Crystal; Symmetry; Case; Functional; Remark; Result
aqueous [CaCl(OH)(H2O)5]; -; distorted pentagonal bipyramidal, singlet; B3LYP-D4/C-PCM with no outer waters; -; "internuclear distance between the most positively charged H and the O bonded to it 0.970 Å; zero-point vibrational energy 342.5 kJ/mol; CN(Ca) 7"
carbon (110); #227; surface relaxed with 1×1 periodicity, 18.9 Å slab terminated at a 1.26 Å interplanar gap, C lying 2.35 Å inward of the highest surface atom; r2SCAN; -; "outward displacement from the ideal bulk position 0.00 Å; in-plane shift Δr∥ from the bulk lattice site 0.00 Å; Bader effective charge Q -0.01 e; shortest C-C interatomic distance 1.538 Å"
aqueous YCl2(H2O)-OY(OH)2(H2O) + H2O2 reaction (Y–O cleaved, etchant O–O bond preserved, Y2O3 cluster model); -; pathway with the entering group first bound to the metal, at 1 M etchant with 3 more explicit waters; ωB97M-V/SMD//B3LYP-D4; "this method missed its lab check; the change with temperature is unreliable; the metal has fewer neighbors than in many solids, so may react far more easily than its film; the metal may hold too few waters; ωB97M-V's barriers on metals are below measured ones; forms with a further bridge, which can be much lower, were left out"; "ΔG‡(80 °C, largest rise from reactants or any earlier minimum) 42.7 kJ/mol; decadic logarithm of the Eyring–Polanyi rate per bond in s⁻¹ at 80 °C with etchant at 1 mol dm⁻³ 6.5"
free-standing (001) slab of tetragonal (P42/nmc) Hf0.5Zr0.5O2 with 6 cation layers; -; hkl for a 3.6 × 3.6 × 5.2 Å cell, Hf/Zr planes alternating, 2 × (O → 2 F) per face per 26 Å²; r2SCAN+rVV10; "not checked against measurements; the film left that phase as it relaxed, and what it became depends on the search"; "interlayer separation Δz between cation planes 1 and 2 (plane 1 at the surface, two-face average) 2.559 Å; interlayer separation Δz between cation planes 2 and 3 (plane 1 at the surface, two-face average) 2.536 Å; interlayer separation Δz between cation planes 3 and 4 (plane 1 at the surface, two-face average) 2.541 Å"
splitting of Zn(C2H5)2* into Zn(C2H5)* and C2H5* on the (111) face of iridium with preadsorbed zinc at 15.5 × 10¹⁴ cm⁻²; -; surface cell area 1.03 nm²; rev-vdW-DF2; this method missed its lab check on clean surfaces' barriers; "forward barrier Ea,fwd, referenced to the adsorbed reactant 0.16 eV; saddle-point energy with respect to the gaseous reactant -0.30 eV; change in transition-state energy from the clean surface, with both energies relative to the gas 1.54 eV"
Ge(OH)2⁻ formation by electron attachment to gas-phase GeO(OH)2 with loss of a neutral oxygen atom; -; -; ωB97M-V//ωB97X-D3(BJ); not checked against measurements; Eth (thermochemical, 0 K) 3.29 eV
bare MgO(100); -; "surface Mg atom (bonded to 5 O, and to Cl of the adsorbate; 0.1 Å above the adsorbate-free surface's top heavy atom; one of 2 alike) beside intact adsorbed SiH2Cl2, coverage 0.71 per nm²"; r2SCAN on r2SCAN+rVV10 geometries; a bond of the surface opens; "Mg Bader charge (ground state) 1.68 e; net Bader charge of the core-ionized magnesium atom, core-hole charge included 2.27 e"
β-gallia; -; Au dopant on a Ga site, most stable geometry for each charge state; r2SCAN; "the supercell may bias an open shell's anisotropy; not checked against measurements"; "biaxial strain coefficient of the formation energy ((001) plane, tensile strain positive) in charge state +1, Fermi energy at the valence-band maximum -97 meV/%; dE_f/dε (uniaxial stress ∥ [100], tensile ε > 0, q = +1, EF = E_VBM) 14 meV/%"